DFT results

## B located at the Σ5 (001) twist grain boundary of fcc Cu, one solute atom per 0.64 nm²
PBEsol results
remark: the same calculation in r2SCAN missed its lab check
ΔE_seg for the lowest-energy segregation site, bulk Cu interstitial reference (negative = attractive): -1.63 eV